DFT results

| Crystal | Space group | Case | Theory | Remark | Principal value of A(²⁵Mg) with the lowest magnitude [MHz] | ²⁵Mg HFC principal component Aii (middle in magnitude) [MHz] | Largest-magnitude principal value of the ²⁵Mg hyperfine tensor [MHz] |
|---|---|---|---|---|---|---|---|
| diamond cubic Si | Fd-3m | substitutional Mg, charge +1, spin 3/2, about Td symmetry, nucleus: Mg with 4 Si at 2.59 to 2.62 Å, part of the defect and with the most spin | HSE06 hybrid DFT | the isotropic part lacks core polarization | 5.49 | 5.49 | 5.49 |
| β-Si3N4 | P63/m | Mg on Si's site, charge 0, spin 1, about Cs symmetry, nucleus: Mg with 4 N at 1.91 to 2.02 Å, part of the defect, 1.98 Å from the atom with the most spin | HSE06 hybrid DFT | the isotropic part lacks core polarization | 2.87 | 3.11 | 3.20 |
| α-Al2O3 | R-3c | Al-site Mg next to a vacant Al site, charge -1, spin 1/2, about C1 symmetry, nucleus: Mg with 5 O at 1.90 to 2.07 Å, part of the defect, 3.74 Å from the atom with the most spin | HSE06 hybrid DFT | the ground state is unsure; the isotropic part lacks core polarization | -0.08 | 0.14 | 0.16 |
| periclase (MgO) | - | native O interstitial, charge +1, spin 1/2, about C2h symmetry, nucleus: Mg with 6 O at 1.97 to 2.12 Å, 2.12 Å from the atom with the most spin, mean of 2 alike | HSE06 hybrid DFT | the isotropic part lacks core polarization | 0.27 | 1.69 | 1.72 |
| α-quartz SiO2 | - | Si-site Mg next to a vacant O site, charge +1, spin 1/2, about C1 symmetry, nucleus: Mg with 3 O at 1.80 to 1.96 Å, part of the defect, 1.96 Å from the atom with the most spin | HSE06 hybrid DFT | HSE06, which gave the structure, may spread the hole too far; the isotropic part lacks core polarization | 2.91 | 3.73 | 3.87 |